{"formula": "delta-AuSn", "sg": "P63/mmc", "xc": "r2SCAN meta-GGA", "remark": "not checked against measurements", "total EPC strength λ": 0.541, "a-axis transport EPC constant": 0.540, "transport electron-phonon coupling constant λtr along c": 0.634, "ω_log [meV]": 6.71}
{"formula": "gas-phase reaction MoO2Cl2 + C6H5OH → MoO(OC6H5)(OH)Cl2", "case": "second reactant: a molecular model of a phenolic hydroxyl; surface modeled: an oxidised carbon mask, or a resist", "xc": "ωB97X-D3(BJ)", "S(TS) − S(separated reactants) at 298 K and 1 bar on the singlet spin surface [J/(mol K)]": -179.1, "vibrational zero-point component of Δ‡H on the singlet PES referenced to the separated reactants [kJ mol⁻¹]": -8.4}